Calculations on trigonal Sn6SiC (P3m1) ((0001) plane strained biaxially by -0.75%) with GFN1-xTB (tight binding) yield a strain energy of 0.552 meV per atom and an avg. in-plane stress (+ = tension) of -0.482 GPa.

Calculations on rhombohedral ordered Cd0.6Hg0.4Se0.2Te0.8 (R3m) ((10-10) biaxial strain, ε_∥ = -2.4%, ε_⊥ = 0) with SevenNet-0 (machine-learned potential) yield a strain energy of 10.46 meV per atom and an avg. in-plane stress (+ = tension) of -2.065 GPa.

Calculations on monoclinic Ga4NP2As (Cm) ((001) plane strained biaxially by -1.2%) with GFN1-xTB (tight binding) yield a strain energy of 2.303 meV per atom and an avg. in-plane stress (+ = tension) of -1.538 GPa.

With DFT-PBEsol, we obtain for monoclinic Cs2SrPb2Se4 (C2/m) ((001) plane strained biaxially by -0.5%) a strain energy of 0.238 meV per atom and an avg. in-plane stress (+ = tension) of -0.218 GPa.

With DFT-r2SCAN, we obtain for In3GaPSb3 (Pm) (+1.5% shear strain between [001] and [010]) a strain energy of 0.583 meV per atom and a shear component of the stress tensor of 0.408 GPa.

With LAK, we obtain for tetragonal Zr2N2O (I4/mmm) ((001) plane strained biaxially by +0.8%) a strain energy of 1.280 meV per atom and an avg. in-plane stress (+ = tension) of 1.609 GPa.

Calculations on trigonal ZrPd2O6 (P-31m) (under uniaxial strain of -1% in the [1-100] direction) with DFT-r2SCAN yield a strain energy of 0.766 meV per atom and a σ (uniaxial, tension positive) of -2.157 GPa.

With DFT-PBEsol, we obtain for rhombohedral ordered CdS0.25Se0.25Te0.5 (R3m) ((0001) plane strained biaxially by +0.5%) a strain energy of 0.361 meV per atom and an avg. in-plane stress (+ = tension) of 0.387 GPa.

Calculations on hexagonal YbHgSn (P63mc) ((0001) biaxial strain, ε_∥ = +2%, ε_⊥ = 0) with r2SCAN+SOC yield a strain energy of 9.897 meV per atom and an avg. in-plane stress (+ = tension) of 2.825 GPa.

With GFN1-xTB (tight binding), we obtain for TiO2(B) (under +0.75% shear between [001] and [010]) a strain energy of 0.133 meV per atom and a shear component of the stress tensor of 0.537 GPa.

Calculations on ZnPbF6 (R-3) (+1% uniaxial strain along [1-100]) with DFT-PBEsol yield a strain energy of 0.113 meV per atom and a σ (uniaxial, tension positive) of 0.250 GPa.

With PET-OMat-S+D3(BJ) (machine-learned potential), we obtain for trigonal HfZrTiS6 (P3m1) (under uniaxial strain of -0.75% in the [11-20] direction) a strain energy of 0.446 meV per atom and a σ (uniaxial, tension positive) of -0.940 GPa.